r2SCAN+rVV10 run on Sr-Sc-Bi compound Sr3Sc2Bi4 [C2/m] finished: reflectance at 450 nm = 35 %, reflectance at 550 nm = 38 %, reflectance at 633 nm = 35 %, reflectance at 650 nm = 35 %
r²SCAN run on Zn6Ga8Al [P-31m] finished: reflectance at 450 nm = 85 %, reflectance at 550 nm = 85 %, reflectance at 633 nm = 84 %, reflectance at 650 nm = 84 %
r²SCAN run on Ca-Au-Zn-Ga compound CaAu2Zn2Ga [P-3m1] finished: reflectance at 450 nm = 74 %, reflectance at 550 nm = 72 %, reflectance at 633 nm = 69 %, reflectance at 650 nm = 68 %
r²SCAN run on Y-Rh-Zn compound YRhZn11 [C2/m] finished: reflectance at 450 nm = 54 %, reflectance at 550 nm = 56 %, reflectance at 633 nm = 64 %, reflectance at 650 nm = 65 %
r²SCAN run on Sc-Zn compound ScZn3 [Pnma] finished: reflectance at 450 nm = 53 %, reflectance at 550 nm = 60 %, reflectance at 633 nm = 59 %, reflectance at 650 nm = 59 %
r²SCAN run on PtCu4 [I4/m] finished: reflectance at 450 nm = 55 %, reflectance at 550 nm = 61 %, reflectance at 633 nm = 64 %, reflectance at 650 nm = 64 %
r²SCAN run on Yb-Ga compound YbGa5 [I4/mmm] finished: reflectance at 450 nm = 61 %, reflectance at 550 nm = 61 %, reflectance at 633 nm = 60 %, reflectance at 650 nm = 61 %
r²SCAN run on Sr2Zn4AlSi3 (strontium zinc aluminum silicide) [P-4m2] finished: reflectance at 450 nm = 56 %, reflectance at 550 nm = 50 %, reflectance at 633 nm = 46 %, reflectance at 650 nm = 44 %
r²SCAN run on Ba-Au-In-Sn compound BaAuIn2Sn [Imm2] finished: reflectance at 450 nm = 57 %, reflectance at 550 nm = 54 %, reflectance at 633 nm = 57 %, reflectance at 650 nm = 58 %
r²SCAN run on Sc3AgN (scandium silver nitride) [I4/mcm] finished: reflectance at 450 nm = 39 %, reflectance at 550 nm = 42 %, reflectance at 633 nm = 40 %, reflectance at 650 nm = 40 %
r²SCAN run on Cu-Au compound Cu2Au [I4/mmm] finished: reflectance at 450 nm = 57 %, reflectance at 550 nm = 68 %, reflectance at 633 nm = 75 %, reflectance at 650 nm = 77 %
r²SCAN run on Y3Ga2Ge3 (yttrium gallium germanide) [I4cm] finished: reflectance at 450 nm = 53 %, reflectance at 550 nm = 54 %, reflectance at 633 nm = 57 %, reflectance at 650 nm = 58 %